Relaxed structures from a DFT study of SiH2CH3 adsorbed on Ni/Si-terminated NiSi(111) precovered with 1.9 Me-amd per nm²

They can include metastable forms and reference structures, such as a clean host or a free molecule. Learned potentials proposed many of the starting structures, and made any amorphous part.

A slab (C13H32N6Ni56Si65), relaxed in rev-vdW-DF2 with the first 68 atoms held:
172
Lattice="12.7812 0 0 -2.3901 12.0786 0 0 0 25" pbc="T T F"
Si 12.391 1.375 6
Si 5.402 4.395 6
Si 11.195 7.415 6
Si 4.207 10.434 6
Ni 7.761 0.351 6.214
Ni 0.773 3.371 6.214
Ni 6.566 6.391 6.214
Ni -0.422 9.41 6.214
Si 2.795 2.331 6.349
Si 8.588 5.351 6.349
Si 1.6 8.37 6.349
Si 7.393 11.39 6.349
Si 8.068 2.721 6.425
Si 1.08 5.741 6.425
Si 6.873 8.76 6.425
Si -0.115 11.78 6.425
Ni 10.09 1.681 6.56
Ni 3.102 4.701 6.56
Ni 8.895 7.721 6.56
Ni 1.907 10.74 6.56
Si 5.46 0.657 6.774
Si 11.253 3.677 6.774
Si 4.265 6.697 6.774
Si 10.058 9.716 6.774
Ni 4.741 2.824 7.511
Ni 10.534 5.844 7.511
Ni 3.546 8.863 7.511
Ni 9.339 11.883 7.511
Ni 1.213 1.257 7.78
Ni 7.007 4.277 7.78
Ni 0.018 7.296 7.78
Ni 5.811 10.316 7.78
Si 7.483 0.404 8.517
Si 0.494 3.424 8.517
Si 6.288 6.443 8.517
Si -0.701 9.463 8.517
Ni 8.646 2.4 8.731
Ni 1.658 5.42 8.731
Ni 7.451 8.439 8.731
Ni 0.463 11.459 8.731
Si 10.668 1.36 8.866
Si 3.16 1.75 8.942
Si 3.68 4.379 8.866
Si 8.953 4.77 8.942
Si 9.473 7.399 8.866
Si 1.965 7.789 8.942
Si 2.485 10.419 8.866
Si 7.758 10.809 8.942
Ni 5.182 0.71 9.077
Ni 10.975 3.73 9.077
Ni 3.987 6.749 9.077
Ni 9.78 9.769 9.077
Si 6.345 2.706 9.291
Si -0.643 5.725 9.291
Si 5.15 8.745 9.291
Si -1.838 11.765 9.291
Ni -0.167 1.853 10.028
Ni 5.627 4.873 10.028
Ni -1.362 7.892 10.028
Ni 4.432 10.912 10.028
Ni 9.087 0.286 10.296
Ni 2.099 3.305 10.296
Ni 7.892 6.325 10.296
Ni 0.903 9.345 10.296
Si 8.368 2.453 11.033
Si 1.38 5.472 11.033
Si 7.173 8.492 11.033
Si 0.185 11.512 11.033
Ni 2.522 7.478 11.236
Ni 8.347 10.513 11.241
Ni 3.706 1.438 11.262
Ni 9.502 4.458 11.272
Si 5.737 0.382 11.393
Si 11.533 3.388 11.412
Si 4.025 3.823 11.441
Si 4.567 6.437 11.39
Si 9.838 6.822 11.424
Si 10.372 9.443 11.389
Si 11.024 0.802 11.457
Ni 6.013 2.734 11.504
Si 2.833 9.863 11.473
Ni -0.935 5.743 11.564
Ni 4.866 8.796 11.618
Ni -2.146 11.795 11.551
Si 6.073 10.757 11.712
Si 1.418 1.714 11.877
Si 7.205 4.744 11.869
Si 0.228 7.765 11.858
Ni 7.637 0.903 12.608
Ni 0.696 3.913 12.6
Ni 6.504 6.935 12.593
Ni -0.472 9.968 12.568
Ni 2.942 5.38 12.817
Ni 8.765 8.398 12.79
Ni 9.905 2.319 12.856
Ni 1.837 11.485 12.917
Si 3.453 1.443 13.635
Ni 10.336 6.504 13.639
Si 2.218 7.462 13.583
Si 7.984 10.399 13.631
Ni 11.426 0.414 13.698
Si 6.649 2.625 13.705
Ni 4.559 3.502 13.661
Si 9.247 4.426 13.659
Ni 3.325 9.523 13.702
Si 11.861 2.806 13.937
Si -0.542 5.37 13.94
Si 4.886 5.86 13.927
Si 10.701 8.873 13.914
Ni 5.672 10.512 13.853
Si -1.729 11.46 13.867
Si 5.175 8.309 14.03
Si 3.837 11.815 14.075
Si 9.159 0.473 14.215
Ni 1.122 1.698 14.175
Si 2.344 3.679 14.236
Ni 6.945 4.832 14.191
Si 8.168 6.764 14.242
Ni -0.111 7.677 14.161
Si 1.136 9.749 14.221
H 2.564 5.988 15.805
N 6.328 0.324 15.865
H -0.184 7.537 15.886
N 8.645 0.861 15.951
N 2.078 3.975 16.012
N 7.885 7.141 15.999
H 9.129 8.821 15.969
H 1.942 11.785 15.964
H 10.682 1.253 16.181
N 1.168 1.862 16.18
N 6.798 5.117 16.165
Si 0.415 8.956 16.27
H 0.168 0.04 16.398
H 6.002 3.207 16.37
C 7.426 0.733 16.526
C 5.068 0.202 16.611
C 2.298 5.288 16.607
C 8.385 8.357 16.631
C 7.176 6.242 16.733
C 9.765 1.329 16.782
C 1.606 2.949 16.773
H 7.578 9.095 16.79
H 4.657 1.194 16.871
C 0.737 0.749 17.014
C 6.077 4.13 16.957
H 2.69 8.202 16.983
H -0.723 9.63 16.982
H 9.641 2.389 17.065
H 1.381 5.664 17.089
H 5.042 4.451 17.18
H 3.122 5.295 17.343
H 1.597 0.196 17.436
C 1.799 8.579 17.508
H 2.797 11.674 17.521
H 8.885 8.142 17.59
H 9.898 0.713 17.685
H 0.091 1.073 17.849
H 6.591 3.909 17.908
C 7.321 1.026 18.002
H 2.086 9.506 18.028
C 6.849 6.585 18.163
H 6.565 7.643 18.244
H 6.302 1.286 18.298
H 7.977 1.851 18.293
C 1.618 3.074 18.276
H 1.487 7.846 18.267
H 6.021 5.978 18.542
H 7.626 0.137 18.583
H 2.2 3.935 18.616
H 2.042 2.167 18.729
H 0.593 3.182 18.666
H 7.721 6.426 18.82

A slab (C13H32N6Ni56Si65), relaxed in rev-vdW-DF2 with the first 68 atoms held:
172
Lattice="12.7812 0 0 -2.3901 12.0786 0 0 0 25" pbc="T T F"
Si 12.391 1.375 6
Si 5.402 4.395 6
Si 11.195 7.415 6
Si 4.207 10.434 6
Ni 7.761 0.351 6.214
Ni 0.773 3.371 6.214
Ni 6.566 6.391 6.214
Ni -0.422 9.41 6.214
Si 2.795 2.331 6.349
Si 8.588 5.351 6.349
Si 1.6 8.37 6.349
Si 7.393 11.39 6.349
Si 8.068 2.721 6.425
Si 1.08 5.741 6.425
Si 6.873 8.76 6.425
Si -0.115 11.78 6.425
Ni 10.09 1.681 6.56
Ni 3.102 4.701 6.56
Ni 8.895 7.721 6.56
Ni 1.907 10.74 6.56
Si 5.46 0.657 6.774
Si 11.253 3.677 6.774
Si 4.265 6.697 6.774
Si 10.058 9.716 6.774
Ni 4.741 2.824 7.511
Ni 10.534 5.844 7.511
Ni 3.546 8.863 7.511
Ni 9.339 11.883 7.511
Ni 1.213 1.257 7.78
Ni 7.007 4.277 7.78
Ni 0.018 7.296 7.78
Ni 5.811 10.316 7.78
Si 7.483 0.404 8.517
Si 0.494 3.424 8.517
Si 6.288 6.443 8.517
Si -0.701 9.463 8.517
Ni 8.646 2.4 8.731
Ni 1.658 5.42 8.731
Ni 7.451 8.439 8.731
Ni 0.463 11.459 8.731
Si 10.668 1.36 8.866
Si 3.16 1.75 8.942
Si 3.68 4.379 8.866
Si 8.953 4.77 8.942
Si 9.473 7.399 8.866
Si 1.965 7.789 8.942
Si 2.485 10.419 8.866
Si 7.758 10.809 8.942
Ni 5.182 0.71 9.077
Ni 10.975 3.73 9.077
Ni 3.987 6.749 9.077
Ni 9.78 9.769 9.077
Si 6.345 2.706 9.291
Si -0.643 5.725 9.291
Si 5.15 8.745 9.291
Si -1.838 11.765 9.291
Ni -0.167 1.853 10.028
Ni 5.627 4.873 10.028
Ni -1.362 7.892 10.028
Ni 4.432 10.912 10.028
Ni 9.087 0.286 10.296
Ni 2.099 3.305 10.296
Ni 7.892 6.325 10.296
Ni 0.903 9.345 10.296
Si 8.368 2.453 11.033
Si 1.38 5.472 11.033
Si 7.173 8.492 11.033
Si 0.185 11.512 11.033
Ni 3.718 1.451 11.274
Ni 9.549 4.468 11.281
Ni 2.552 7.48 11.251
Ni 8.329 10.491 11.253
Si 5.741 0.359 11.43
Si 11.551 3.378 11.418
Si 4.034 3.818 11.44
Si 4.543 6.415 11.411
Si 10.315 9.414 11.414
Si 11.059 0.746 11.465
Si 9.843 6.806 11.461
Si 2.862 9.821 11.506
Ni 6.053 2.728 11.583
Ni -0.919 5.735 11.56
Ni 4.89 8.768 11.621
Ni -2.096 11.763 11.586
Si 1.414 1.741 11.747
Si 7.266 4.707 11.727
Si 0.284 7.737 11.714
Si 6.045 10.787 11.742
Ni 7.679 0.878 12.568
Ni 6.471 6.869 12.57
Ni -0.545 9.915 12.571
Ni 0.631 3.968 12.69
Ni 9.922 2.261 12.792
Ni 1.733 11.399 12.823
Ni 2.964 5.369 12.865
Ni 8.724 8.323 12.856
Si 3.319 1.355 13.644
Si 7.966 10.394 13.643
Ni 11.604 0.329 13.682
Ni 4.472 3.419 13.66
Si 9.23 4.321 13.675
Ni 10.345 6.377 13.705
Si 2.199 7.424 13.652
Ni 3.385 9.463 13.749
Ni -0.129 7.644 13.838
Ni 1.016 1.693 13.915
Si 11.79 2.693 13.941
Ni 6.872 4.472 13.871
Ni 5.635 10.752 13.897
Si 6.373 2.251 13.967
Si 4.929 5.697 14.017
Si 5.745 8.553 13.998
Si 10.663 8.703 14.014
Si -1.366 11.544 13.997
Si 3.673 11.851 14.031
Si -0.337 5.429 14.147
Si 2.276 3.635 14.216
Si 8.087 6.542 14.201
Si 1.109 9.652 14.193
Si 9.341 0.551 14.257
N 4.984 6.529 15.578
N 10.754 9.497 15.592
C 6.043 7.575 15.7
N 0.363 10.04 15.732
C -1.004 10.581 15.7
N 7.381 6.961 15.754
N 1.955 3.803 16.024
N -0.008 5.128 16.004
H 3.866 2.979 16.249
H 3.157 5.764 16.218
H 11.294 6.594 16.207
H 9.004 8.589 16.284
C 3.872 6.544 16.507
H 3.32 7.504 16.485
C 9.641 9.452 16.529
H 9 10.355 16.47
Si 9.024 0.925 16.561
C 0.894 4.37 16.638
H 9.458 3.371 16.7
H 8.638 5.665 16.82
C -0.983 5.851 16.841
H 1.81 9.017 16.842
H 4.884 9.074 16.78
H -2.22 12.031 16.775
H 1.929 0.203 16.878
H 7.566 1.015 16.913
H 10.965 2.45 16.945
C 2.974 3.152 16.869
C 5.831 8.523 16.879
H 6.64 9.268 16.878
C -1.253 11.518 16.879
C 7.701 6.222 16.971
C 0.854 9.536 17.006
C 9.891 2.485 17.19
H 11.029 5.175 17.247
H 6.91 5.49 17.222
H 2.631 2.179 17.253
H 7.186 11.826 17.318
H 4.2 6.356 17.545
H 0.145 8.817 17.46
H 9.99 9.344 17.57
H 3.263 3.798 17.709
H -0.482 6.381 17.665
H 1.038 10.348 17.732
H 7.846 6.897 17.833
H 5.837 8.004 17.851
H -1.234 10.998 17.851
C 0.731 4.13 18.119
H 9.774 2.589 18.281
H 1.116 3.143 18.399
H -0.321 4.181 18.413
H 1.284 4.883 18.706

A slab (C13H32N6Ni56Si65), relaxed in rev-vdW-DF2 with the first 68 atoms held:
172
Lattice="12.7812 0 0 -2.3901 12.0786 0 0 0 25" pbc="T T F"
Si 12.391 1.375 6
Si 5.402 4.395 6
Si 11.195 7.415 6
Si 4.207 10.434 6
Ni 7.761 0.351 6.214
Ni 0.773 3.371 6.214
Ni 6.566 6.391 6.214
Ni -0.422 9.41 6.214
Si 2.795 2.331 6.349
Si 8.588 5.351 6.349
Si 1.6 8.37 6.349
Si 7.393 11.39 6.349
Si 8.068 2.721 6.425
Si 1.08 5.741 6.425
Si 6.873 8.76 6.425
Si -0.115 11.78 6.425
Ni 10.09 1.681 6.56
Ni 3.102 4.701 6.56
Ni 8.895 7.721 6.56
Ni 1.907 10.74 6.56
Si 5.46 0.657 6.774
Si 11.253 3.677 6.774
Si 4.265 6.697 6.774
Si 10.058 9.716 6.774
Ni 4.741 2.824 7.511
Ni 10.534 5.844 7.511
Ni 3.546 8.863 7.511
Ni 9.339 11.883 7.511
Ni 1.213 1.257 7.78
Ni 7.007 4.277 7.78
Ni 0.018 7.296 7.78
Ni 5.811 10.316 7.78
Si 7.483 0.404 8.517
Si 0.494 3.424 8.517
Si 6.288 6.443 8.517
Si -0.701 9.463 8.517
Ni 8.646 2.4 8.731
Ni 1.658 5.42 8.731
Ni 7.451 8.439 8.731
Ni 0.463 11.459 8.731
Si 10.668 1.36 8.866
Si 3.16 1.75 8.942
Si 3.68 4.379 8.866
Si 8.953 4.77 8.942
Si 9.473 7.399 8.866
Si 1.965 7.789 8.942
Si 2.485 10.419 8.866
Si 7.758 10.809 8.942
Ni 5.182 0.71 9.077
Ni 10.975 3.73 9.077
Ni 3.987 6.749 9.077
Ni 9.78 9.769 9.077
Si 6.345 2.706 9.291
Si -0.643 5.725 9.291
Si 5.15 8.745 9.291
Si -1.838 11.765 9.291
Ni -0.167 1.853 10.028
Ni 5.627 4.873 10.028
Ni -1.362 7.892 10.028
Ni 4.432 10.912 10.028
Ni 9.087 0.286 10.296
Ni 2.099 3.305 10.296
Ni 7.892 6.325 10.296
Ni 0.903 9.345 10.296
Si 8.368 2.453 11.033
Si 1.38 5.472 11.033
Si 7.173 8.492 11.033
Si 0.185 11.512 11.033
Ni 3.714 1.445 11.254
Ni 9.523 4.463 11.25
Ni 2.515 7.484 11.262
Ni 8.313 10.501 11.26
Si 5.764 0.401 11.388
Si 11.024 0.795 11.432
Si 11.559 3.401 11.392
Si 4.556 6.415 11.411
Si 9.828 6.832 11.443
Si 10.353 9.435 11.398
Si 2.84 9.858 11.432
Si 4.035 3.814 11.46
Ni 4.844 8.77 11.547
Ni -2.14 11.786 11.549
Ni 6.061 2.758 11.598
Ni -0.946 5.75 11.551
Si 7.237 4.743 11.766
Si 1.416 1.721 11.872
Si 0.222 7.759 11.877
Si 6.019 10.775 11.869
Ni 7.703 0.905 12.593
Ni 0.713 3.937 12.598
Ni 6.512 6.931 12.552
Ni -0.491 9.967 12.603
Ni 9.938 2.369 12.814
Ni 2.961 5.399 12.835
Ni 8.734 8.386 12.816
Ni 1.757 11.43 12.811
Ni 11.528 0.483 13.643
Si 3.433 1.423 13.624
Si 9.18 4.429 13.63
Si 2.252 7.461 13.641
Ni 3.355 9.537 13.642
Si 8.057 10.472 13.639
Ni 4.533 3.5 13.686
Ni 10.306 6.506 13.651
Si 11.881 2.856 13.907
Ni 6.846 4.626 13.948
Si -0.504 5.456 13.876
Si 5.328 8.444 13.866
Si 10.666 8.872 13.923
Si -1.681 11.492 13.879
Si 3.715 11.901 13.906
Si 6.448 2.357 13.981
Si 4.932 5.869 13.978
Si 9.341 0.671 14.243
Ni 1.12 1.737 14.175
Ni -0.069 7.776 14.183
Si 1.165 9.735 14.242
Ni 5.739 10.778 14.168
Si 2.349 3.701 14.253
Si 8.081 6.629 14.273
N 9.008 1.03 15.995
H 10.134 2.792 15.968
N 2.056 4.032 16.015
H 3.367 5.66 16.013
N 0.861 10.098 15.998
H 2.067 11.806 15.966
N 0.981 1.995 16.164
N -0.167 8.039 16.175
N 5.598 11.045 16.154
H 0.348 0.025 16.464
H -0.715 6.046 16.481
H 5.1 9.04 16.466
C 9.389 2.3 16.609
Si 7.802 7.091 16.566
H 7.767 9.591 16.624
C 1.304 11.348 16.611
C 8.314 0.108 16.719
H 8.529 2.988 16.698
C 1.349 3.121 16.737
C 2.611 5.215 16.672
H 9.434 8.997 16.726
C 0.181 9.176 16.736
H 0.48 12.077 16.706
H 1.841 5.985 16.855
C 4.938 10.013 16.947
C 0.257 1.005 16.953
H 11.958 1.23 17.004
H 6.376 6.934 17.017
C -0.812 7.016 16.99
H 3.845 10.169 16.99
H 10.887 7.201 17.11
C 8.405 8.815 17.077
H 8.59 6.066 17.34
H 9.841 2.152 17.603
H 3.112 4.956 17.618
H 1.758 11.178 17.6
H 0.652 0.918 17.98
H -0.354 6.927 17.989
H 5.34 9.951 17.971
C 7.935 0.457 18.136
H 7.617 1.506 18.195
C 0.995 3.446 18.167
H 8.379 8.931 18.173
C -0.156 9.51 18.168
H 0.928 4.528 18.32
H -0.387 10.578 18.269
H 0.029 3.002 18.437
H -1.026 8.94 18.511
H 4.724 11.909 18.495
H 8.79 0.332 18.821
H 0.688 9.287 18.842
H 1.754 3.055 18.866

A slab (C13H32N6Ni56Si65), relaxed in rev-vdW-DF2 with the first 68 atoms held:
172
Lattice="12.7812 0 0 -2.3901 12.0786 0 0 0 25" pbc="T T F"
Si 12.391 1.375 6
Si 5.402 4.395 6
Si 11.195 7.415 6
Si 4.207 10.434 6
Ni 7.761 0.351 6.214
Ni 0.773 3.371 6.214
Ni 6.566 6.391 6.214
Ni -0.422 9.41 6.214
Si 2.795 2.331 6.349
Si 8.588 5.351 6.349
Si 1.6 8.37 6.349
Si 7.393 11.39 6.349
Si 8.068 2.721 6.425
Si 1.08 5.741 6.425
Si 6.873 8.76 6.425
Si -0.115 11.78 6.425
Ni 10.09 1.681 6.56
Ni 3.102 4.701 6.56
Ni 8.895 7.721 6.56
Ni 1.907 10.74 6.56
Si 5.46 0.657 6.774
Si 11.253 3.677 6.774
Si 4.265 6.697 6.774
Si 10.058 9.716 6.774
Ni 4.741 2.824 7.511
Ni 10.534 5.844 7.511
Ni 3.546 8.863 7.511
Ni 9.339 11.883 7.511
Ni 1.213 1.257 7.78
Ni 7.007 4.277 7.78
Ni 0.018 7.296 7.78
Ni 5.811 10.316 7.78
Si 7.483 0.404 8.517
Si 0.494 3.424 8.517
Si 6.288 6.443 8.517
Si -0.701 9.463 8.517
Ni 8.646 2.4 8.731
Ni 1.658 5.42 8.731
Ni 7.451 8.439 8.731
Ni 0.463 11.459 8.731
Si 10.668 1.36 8.866
Si 3.16 1.75 8.942
Si 3.68 4.379 8.866
Si 8.953 4.77 8.942
Si 9.473 7.399 8.866
Si 1.965 7.789 8.942
Si 2.485 10.419 8.866
Si 7.758 10.809 8.942
Ni 5.182 0.71 9.077
Ni 10.975 3.73 9.077
Ni 3.987 6.749 9.077
Ni 9.78 9.769 9.077
Si 6.345 2.706 9.291
Si -0.643 5.725 9.291
Si 5.15 8.745 9.291
Si -1.838 11.765 9.291
Ni -0.167 1.853 10.028
Ni 5.627 4.873 10.028
Ni -1.362 7.892 10.028
Ni 4.432 10.912 10.028
Ni 9.087 0.286 10.296
Ni 2.099 3.305 10.296
Ni 7.892 6.325 10.296
Ni 0.903 9.345 10.296
Si 8.368 2.453 11.033
Si 1.38 5.472 11.033
Si 7.173 8.492 11.033
Si 0.185 11.512 11.033
Ni 3.715 1.444 11.252
Ni 9.523 4.463 11.25
Ni 2.516 7.483 11.261
Ni 8.313 10.502 11.26
Si 5.765 0.401 11.391
Si 11.023 0.796 11.43
Si 11.559 3.4 11.394
Si 4.557 6.414 11.416
Si 9.828 6.833 11.439
Si 10.354 9.436 11.398
Si 2.839 9.86 11.431
Si 4.035 3.814 11.461
Ni 4.845 8.769 11.547
Ni -2.139 11.785 11.549
Ni 6.062 2.757 11.598
Ni -0.946 5.75 11.551
Si 7.235 4.744 11.766
Si 1.415 1.722 11.869
Si 0.221 7.76 11.875
Si 6.017 10.775 11.869
Ni 7.704 0.906 12.597
Ni 0.712 3.939 12.599
Ni 6.512 6.932 12.556
Ni -0.49 9.97 12.603
Ni 9.938 2.368 12.818
Ni 2.961 5.399 12.841
Ni 8.734 8.387 12.815
Ni 1.758 11.432 12.816
Ni 11.531 0.479 13.635
Si 3.431 1.43 13.615
Si 9.18 4.432 13.624
Ni 10.31 6.507 13.644
Si 2.247 7.467 13.632
Ni 3.357 9.539 13.637
Si 8.054 10.47 13.635
Ni 4.538 3.505 13.684
Si 11.878 2.86 13.914
Ni 6.847 4.631 13.949
Si -0.501 5.456 13.88
Si 5.326 8.439 13.873
Si 10.663 8.878 13.924
Si -1.68 11.49 13.883
Si 3.713 11.907 13.918
Si 6.454 2.362 13.985
Si 4.932 5.874 13.99
Si 9.344 0.66 14.241
Ni 1.111 1.737 14.168
Si 2.349 3.691 14.248
Ni -0.078 7.778 14.177
Si 1.166 9.728 14.238
Ni 5.731 10.774 14.169
Si 8.087 6.629 14.271
H 1.67 11.988 15.85
H 9.838 2.912 15.856
H 2.881 5.911 15.925
N 9.099 0.966 16.016
N 2.132 3.965 16.032
N 0.93 10.043 16.014
N 0.996 1.962 16.159
N -0.176 8.023 16.168
N 5.61 11.02 16.157
H 12.224 0.575 16.282
H 11.24 6.451 16.318
H 4.199 9.489 16.301
C 9.496 2.227 16.642
Si 7.86 7.079 16.57
H 7.926 9.582 16.605
C 1.399 11.277 16.641
C 2.708 5.139 16.687
H 9.561 8.914 16.75
C 1.543 2.987 16.774
C 0.336 9.075 16.767
C 6.111 12.073 16.762
C 0.256 0.962 16.916
C 4.929 10 16.946
C -0.858 7.013 16.969
H 6.436 6.96 17.042
C 8.518 8.784 17.08
H 0.892 0.096 17.175
H 8.645 2.708 17.151
H 3.677 4.918 17.168
H 0.609 11.745 17.249
H 8.632 6.031 17.328
H 5.633 9.234 17.316
H 2.29 11.116 17.27
H 10.326 2.097 17.357
H 2.017 5.56 17.433
H -0.143 6.287 17.399
H -0.192 1.363 17.839
H -1.455 7.448 17.786
H 4.388 10.424 17.808
H 8.476 8.911 18.174
C 8.446 0.158 18.26
C 1.564 3.124 18.277
C 0.289 9.243 18.265
H 7.484 0.599 18.57
H 9.242 0.817 18.621
H 2.503 3.584 18.609
H 0.739 3.766 18.628
H -0.662 9.71 18.574
H 1.105 9.878 18.625
H 1.47 2.151 18.767
H 0.359 8.273 18.769
H 6.159 11.266 18.76

A slab (C12H27N6Ni56Si64), relaxed in rev-vdW-DF2 with the first 68 atoms held:
165
Lattice="12.7812 0 0 -2.3901 12.0786 0 0 0 25" pbc="T T F"
Si 12.391 1.375 6
Si 5.402 4.395 6
Si 11.195 7.415 6
Si 4.207 10.434 6
Ni 7.761 0.351 6.214
Ni 0.773 3.371 6.214
Ni 6.566 6.391 6.214
Ni -0.422 9.41 6.214
Si 2.795 2.331 6.349
Si 8.588 5.351 6.349
Si 1.6 8.37 6.349
Si 7.393 11.39 6.349
Si 8.068 2.721 6.425
Si 1.08 5.741 6.425
Si 6.873 8.76 6.425
Si -0.115 11.78 6.425
Ni 10.09 1.681 6.56
Ni 3.102 4.701 6.56
Ni 8.895 7.721 6.56
Ni 1.907 10.74 6.56
Si 5.46 0.657 6.774
Si 11.253 3.677 6.774
Si 4.265 6.697 6.774
Si 10.058 9.716 6.774
Ni 4.741 2.824 7.511
Ni 10.534 5.844 7.511
Ni 3.546 8.863 7.511
Ni 9.339 11.883 7.511
Ni 1.213 1.257 7.78
Ni 7.007 4.277 7.78
Ni 0.018 7.296 7.78
Ni 5.811 10.316 7.78
Si 7.483 0.404 8.517
Si 0.494 3.424 8.517
Si 6.288 6.443 8.517
Si -0.701 9.463 8.517
Ni 8.646 2.4 8.731
Ni 1.658 5.42 8.731
Ni 7.451 8.439 8.731
Ni 0.463 11.459 8.731
Si 10.668 1.36 8.866
Si 3.16 1.75 8.942
Si 3.68 4.379 8.866
Si 8.953 4.77 8.942
Si 9.473 7.399 8.866
Si 1.965 7.789 8.942
Si 2.485 10.419 8.866
Si 7.758 10.809 8.942
Ni 5.182 0.71 9.077
Ni 10.975 3.73 9.077
Ni 3.987 6.749 9.077
Ni 9.78 9.769 9.077
Si 6.345 2.706 9.291
Si -0.643 5.725 9.291
Si 5.15 8.745 9.291
Si -1.838 11.765 9.291
Ni -0.167 1.853 10.028
Ni 5.627 4.873 10.028
Ni -1.362 7.892 10.028
Ni 4.432 10.912 10.028
Ni 9.087 0.286 10.296
Ni 2.099 3.305 10.296
Ni 7.892 6.325 10.296
Ni 0.903 9.345 10.296
Si 8.368 2.453 11.033
Si 1.38 5.472 11.033
Si 7.173 8.492 11.033
Si 0.185 11.512 11.033
Ni 9.527 4.439 11.211
Ni 3.714 1.446 11.254
Ni 2.512 7.484 11.261
Ni 8.314 10.501 11.261
Si 5.764 0.402 11.388
Si 11.029 0.792 11.427
Si 11.566 3.399 11.389
Si 4.551 6.415 11.402
Si 10.346 9.425 11.399
Si 2.835 9.863 11.429
Si 4.035 3.813 11.466
Ni -0.945 5.749 11.548
Si 9.819 6.814 11.47
Ni 4.836 8.771 11.538
Ni 6.06 2.757 11.593
Ni -2.139 11.781 11.55
Si 7.242 4.75 11.794
Si 1.417 1.722 11.873
Si 0.216 7.76 11.879
Si 6.02 10.774 11.862
Ni 6.513 6.927 12.519
Ni 7.703 0.91 12.593
Ni 0.712 3.943 12.603
Ni -0.497 9.969 12.604
Ni 9.943 2.361 12.804
Ni 2.966 5.407 12.838
Ni 8.72 8.373 12.84
Ni 1.759 11.433 12.812
Ni 11.531 0.487 13.641
Si 3.446 1.432 13.628
Si 9.218 4.422 13.59
Si 2.24 7.466 13.64
Ni 3.353 9.541 13.638
Si 8.062 10.475 13.644
Ni 4.539 3.518 13.696
Ni 10.308 6.522 13.685
Si 5.308 8.427 13.848
Si 11.88 2.86 13.907
Si -0.501 5.464 13.883
Si 10.654 8.897 13.93
Si -1.676 11.503 13.878
Si 3.719 11.906 13.908
Si 6.46 2.375 13.977
Ni 6.869 4.647 13.993
Si 4.947 5.888 13.991
Si 9.34 0.664 14.236
Ni 1.128 1.744 14.174
Ni -0.084 7.79 14.184
Si 1.167 9.735 14.241
Ni 5.742 10.769 14.155
Si 2.349 3.711 14.253
Si 8.085 6.578 14.299
H 10.08 2.807 15.933
N 9.014 1.011 15.991
N 2.033 4.055 16.009
H 3.268 5.74 15.996
N 0.885 10.095 16.003
H 2.194 11.726 15.973
N 5.644 11.011 16.145
N 0.998 1.999 16.164
N -0.243 8.089 16.166
H 0.498 -0.001 16.494
H -1.001 6.166 16.471
C 9.38 2.287 16.601
H 5.65 8.982 16.637
H 4.042 9.714 16.596
C 1.432 11.294 16.637
C 8.364 0.062 16.726
H 8.503 2.946 16.731
C 1.337 3.136 16.733
C 2.522 5.273 16.652
C 0.144 9.214 16.728
H 1.714 6.01 16.805
H 0.662 12.07 16.791
C 0.309 0.983 16.949
H 11.995 1.127 16.933
C 5.09 9.896 16.895
C -1.029 7.15 16.958
H 10.688 7.448 17.009
H 9.881 2.148 17.573
H 3.015 5.055 17.611
H 1.92 11.059 17.596
H 0.655 0.95 17.995
H -0.64 7.042 17.985
H 5.145 10.025 17.986
C -0.231 9.559 18.148
C 8.047 0.395 18.163
H 7.685 1.429 18.232
C 0.965 3.477 18.155
H 0.783 4.554 18.256
H -0.17 10.636 18.331
H -1.258 9.232 18.358
H 0.056 2.948 18.46
H 4.882 11.819 18.57
H 8.941 0.314 18.802
H 1.772 3.209 18.857
H 0.432 9.054 18.869
